Computed values

Within r2SCAN+U, Cr₂FeKO₈ (space group C2/m, no. 12) is found to have a first-order pressure coefficient of the electronic gap of 16.4 meV/GPa, a calculated slope of Eg versus the natural logarithm of volume of -0.41 eV, a calculated aV (lowest direct gap) of -0.41 eV, a d ln M/d ln V of 0.03 and a bulk modulus under hydrostatic loading of 25.0 GPa. Within r²SCAN, Rh₂Mn₃Se₈ (space group C2/m, no. 12) is found to have a first-order pressure coefficient of the electronic gap of -37.9 meV/GPa, a calculated slope of Eg versus the natural logarithm of volume of 1.51 eV, a calculated aV (lowest direct gap) of 1.51 eV, a d ln M/d ln V of 0.32 and a bulk modulus under hydrostatic loading of 39.9 GPa. Within r2SCAN+rVV10, C₂₂H₂₀N₂O₃ (space group P1, no. 1) is found to have a first-order pressure coefficient of the electronic gap of -32.8 meV/GPa, a calculated slope of Eg versus the natural logarithm of volume of 0.39 eV, a calculated aV (lowest direct gap) of 0.42 eV and a bulk modulus under hydrostatic loading of 12.0 GPa. Bi₂Ca₂O₅ (space group P-1, no. 2) was studied in r²SCAN, where its first-order pressure coefficient of the electronic gap equals -54.9 meV/GPa, its calculated slope of Eg versus the natural logarithm of volume equals 2.45 eV, its calculated aV (lowest direct gap) equals 1.99 eV and its bulk modulus under hydrostatic loading equals 44.7 GPa. Ga₂Sr₃S₆ (space group C2/c, no. 15) was studied in r²SCAN, where its first-order pressure coefficient of the electronic gap equals -6.1 meV/GPa, its calculated slope of Eg versus the natural logarithm of volume equals 0.24 eV, its calculated aV (lowest direct gap) equals 0.24 eV and its bulk modulus under hydrostatic loading equals 39.2 GPa. MgCr2F12 (space group P-1) was studied in r2SCAN+U+rVV10, where its first-order pressure coefficient of the electronic gap equals -39.9 meV/GPa, its calculated slope of Eg versus the natural logarithm of volume equals 0.89 eV, its calculated aV (lowest direct gap) equals 1.07 eV, its d ln M/d ln V equals -0.02 and its bulk modulus under hydrostatic loading equals 22.2 GPa. RuSbAs (space group Pmn21) was studied in r²SCAN, where its first-order pressure coefficient of the electronic gap equals 4.0 meV/GPa, its calculated slope of Eg versus the natural logarithm of volume equals -0.56 eV, its calculated aV (lowest direct gap) equals -0.88 eV and its bulk modulus under hydrostatic loading equals 140 GPa. Within r²SCAN, BaLaInO4 (space group Pca21) is found to have a first-order pressure coefficient of the electronic gap of 43.5 meV/GPa, a calculated slope of Eg versus the natural logarithm of volume of -4.78 eV, a calculated aV (lowest direct gap) of -4.78 eV and a bulk modulus under hydrostatic loading of 110 GPa. La₂O₂CN₂ (space group P-3m1, no. 164) was studied in r²SCAN, where its first-order pressure coefficient of the electronic gap equals 41.6 meV/GPa, its calculated slope of Eg versus the natural logarithm of volume equals -4.36 eV and its bulk modulus under hydrostatic loading equals 105 GPa. Ta₂CuBa₃O₉ (space group C2/m, no. 12) was studied in r²SCAN, where its first-order pressure coefficient of the electronic gap equals -6.3 meV/GPa, its calculated slope of Eg versus the natural logarithm of volume equals 0.90 eV, its calculated aV (lowest direct gap) equals 0.97 eV, its d ln M/d ln V equals -0.07 and its bulk modulus under hydrostatic loading equals 143 GPa. Zn₃MgSe₄ (space group P-43m, no. 215) was studied in r²SCAN, where its first-order pressure coefficient of the electronic gap equals 69.0 meV/GPa, its calculated slope of Eg versus the natural logarithm of volume equals -4.18 eV, its calculated aV (lowest direct gap) equals -4.18 eV and its bulk modulus under hydrostatic loading equals 60.6 GPa. Ga₂BaB₂O₇ (space group Cmcm, no. 63) was studied in r²SCAN, where its first-order pressure coefficient of the electronic gap equals 51.9 meV/GPa, its calculated slope of Eg versus the natural logarithm of volume equals -4.44 eV, its calculated aV (lowest direct gap) equals -4.25 eV and its bulk modulus under hydrostatic loading equals 85.6 GPa. Within r2SCAN+rVV10, ReNaH₂Cl₈ (space group P-1, no. 2) is found to have a first-order pressure coefficient of the electronic gap of -31.7 meV/GPa, a calculated slope of Eg versus the natural logarithm of volume of 0.38 eV, a calculated aV (lowest direct gap) of 0.26 eV, a d ln M/d ln V of 0.01 and a bulk modulus under hydrostatic loading of 12.1 GPa. Within r2SCAN+rVV10, CdSrK₂Sb₂ (space group Pmc2₁, no. 26) is found to have a first-order pressure coefficient of the electronic gap of 37.9 meV/GPa, a calculated slope of Eg versus the natural logarithm of volume of -1.02 eV, a calculated aV (lowest direct gap) of -1.02 eV and a bulk modulus under hydrostatic loading of 27.0 GPa. Within r2SCAN+rVV10, C₁₈H₁₄F₄I₂N₂S₂ (space group P-1, no. 2) is found to have a first-order pressure coefficient of the electronic gap of 41.9 meV/GPa, a calculated slope of Eg versus the natural logarithm of volume of -0.39 eV, a calculated aV (lowest direct gap) of -0.69 eV and a bulk modulus under hydrostatic loading of 9.3 GPa. Within r²SCAN, beta-TiAl₂O₅ (space group Cmcm, no. 63) is found to have a first-order pressure coefficient of the electronic gap of 0.6 meV/GPa, a calculated slope of Eg versus the natural logarithm of volume of -0.12 eV, a calculated aV (lowest direct gap) of -0.67 eV and a bulk modulus under hydrostatic loading of 200 GPa. Within r²SCAN, SrRh₂Se₄O₁₂ (space group P2/m, no. 10) is found to have a first-order pressure coefficient of the electronic gap of 9.9 meV/GPa, a calculated slope of Eg versus the natural logarithm of volume of -0.60 eV, a calculated aV (lowest direct gap) of -1.82 eV and a bulk modulus under hydrostatic loading of 60.4 GPa. PdNiMgF₆ (space group P4₂nm, no. 102) was studied in r2SCAN+U, where its first-order pressure coefficient of the electronic gap equals -3.7 meV/GPa, its calculated slope of Eg versus the natural logarithm of volume equals 0.40 eV, its calculated aV (lowest direct gap) equals 1.75 eV, its d ln M/d ln V equals 0.04 and its bulk modulus under hydrostatic loading equals 110 GPa. CsAgMgTe2 (space group I-4m2) was studied in r2SCAN+rVV10, where its first-order pressure coefficient of the electronic gap equals 109 meV/GPa, its calculated slope of Eg versus the natural logarithm of volume equals -2.68 eV, its calculated aV (lowest direct gap) equals -2.68 eV and its bulk modulus under hydrostatic loading equals 24.6 GPa. YLa₃N₄ (space group P2/c, no. 13) was studied in r²SCAN, where its first-order pressure coefficient of the electronic gap equals -47.1 meV/GPa, its calculated slope of Eg versus the natural logarithm of volume equals 6.32 eV and its bulk modulus under hydrostatic loading equals 134 GPa. PdS2O6F2 (space group P-3) was studied in r2SCAN+rVV10, where its first-order pressure coefficient of the electronic gap equals -8.3 meV/GPa, its calculated slope of Eg versus the natural logarithm of volume equals 0.19 eV, its calculated aV (lowest direct gap) equals -0.62 eV, its d ln M/d ln V equals 0.00 and its bulk modulus under hydrostatic loading equals 23.3 GPa. Within r²SCAN, ScCaAsO (space group Pmma, no. 51) is found to have a first-order pressure coefficient of the electronic gap of -24.8 meV/GPa, a calculated slope of Eg versus the natural logarithm of volume of 1.71 eV, a calculated aV (lowest direct gap) of 1.37 eV and a bulk modulus under hydrostatic loading of 69.2 GPa. Within r²SCAN, CdGeO₃ ilmenite is found to have a first-order pressure coefficient of the electronic gap of 43.9 meV/GPa, a calculated slope of Eg versus the natural logarithm of volume of -7.57 eV, a calculated aV (lowest direct gap) of -7.50 eV and a bulk modulus under hydrostatic loading of 173 GPa. Ag₂TeS₃ (space group Cc, no. 9) was studied in r²SCAN, where its first-order pressure coefficient of the electronic gap equals -164 meV/GPa, its calculated slope of Eg versus the natural logarithm of volume equals 4.27 eV, its calculated aV (lowest direct gap) equals 4.27 eV and its bulk modulus under hydrostatic loading equals 26.0 GPa.